Simulation summary

According to r2SCAN on HSE06 geometries, P on Si's site next to a vacancy of Si in 3C-SiC in F-43m (3C polytype, charge 0, spin 3/2, about Cs symmetry, nucleus: C with 3 Si at 1.83 to 1.84 Å, 3.38 Å from the atom with the most spin, mean of 2 alike) has a net spin on the atom (in its Voronoi cell) of 0.656 electrons.
At the PBEsol on HSE06 geometries level, the Lu–Lu complex (Lu_Hf–Lu_Hf) in m-hafnium(IV) oxide (charge -1, spin 1/2, about C1 symmetry, nucleus: Lu with 7 O at 2.15 to 2.32 Å, part of the defect, 2.3 Å from the atom with the most spin) (remark: this charge is never the stable one) shows a net spin on the atom (in its Voronoi cell) of 0.010 electrons.